Computed values

KBaF3 (#221) was studied in PET-MAD-S 1.6 (machine-learned potential), where its average volume per atom equals 20.2 Å³/atom.

Within revTPSS, Ba2ScNbO6 (#123) (uniaxial ε_[110] = +3%, ε⊥ = 0) (remark: doubtful) is found to have a directionally averaged hole effective mass (harmonic mean) of 1.602 m₀.

Pb2AlSbO6 (#123) was studied in DFT-PBEsol, where its density equals 9.036 g/cm^3, its ⟨dNN⟩ equals 2.087 Å, its lattice parameter along the a axis equals 3.928 Å, its lattice parameter c equals 7.850 Å and its mean bond length between the Al site and its 6 nearest neighbours equals 1.958 Å.

LuYAu6 (#166) was studied in DFT-PBEsol, where its calculated band-gap energy equals 0.00 eV.